Calculations on Ba2OsH6 in Fm-3m with RPA@r2SCAN yield a formation enthalpy of -0.6 eV per atom.
Calculations on Y₂ZnGeO₆ in R3 with r2SCAN+D3(BJ)-ATM yield a formation enthalpy of -2.8 eV per atom.
Calculations on TiNbGaC in P-6m2 with LDA yield a formation enthalpy of -0.7 eV per atom.
With AM05, we obtain for ordered Cd₀.₂₅Zn₀.₇₅Se in Amm2 a formation enthalpy of -0.6 eV per atom.
With r2SCAN+D3(BJ)-ATM, we obtain for chalcopyrite lithium selenogallate a formation enthalpy of -1.1 eV per atom.
Calculations on MgCdPb₄S₂Se₄ in Cm with rSCAN yield a formation enthalpy of -0.8 eV per atom.
With PET-MAD-S 1.6 (machine-learned potential), we obtain for MgIrZn2 in I4/mmm a formation enthalpy of -0.4 eV per atom.
Calculations on Mg₂Zn₃SeTe₄ in R3m with r2SCAN+rVV10 (remark: doubtful: it includes the strain energy of another functional's geometry) yield a formation enthalpy of -0.8 eV per atom.
With PET-OMat-S (machine-learned potential), we obtain for Zr₂Co₂BiSb in P4̄m2 ((1,1) superlattice) a formation enthalpy of -0.6 eV per atom.
Calculations on Ta3InC in Cmcm with vdW-DF (remark: doubtful: it includes the strain energy of another functional's geometry) yield a formation enthalpy of -0.2 eV per atom.
Calculations on ordered Hf₀.₅Zr₁.₅Zn in P4mm with BEEF-vdW yield a formation enthalpy of -0.2 eV per atom.
With AM05, we obtain for ScTi₅W₂Zn₄ in I4/mmm (remark: doubtful: it includes the strain energy of another functional's geometry) a formation enthalpy of -0.2 eV per atom.
Calculations on Pb₃STeSe in Cmcm with r2SCAN yield a formation enthalpy of -0.6 eV per atom.
With PET-OMAD-S (machine-learned potential), we obtain for Ta₂WN₃ in R32 a formation enthalpy of -1.1 eV per atom.
With HSE06, we obtain for Hf₂ZrTaTi₈ in C2/m a formation enthalpy of 0.0 eV per atom.
With PET-OMat-S (machine-learned potential), we obtain for TaIrSn in F-43m a formation enthalpy of -0.5 eV per atom.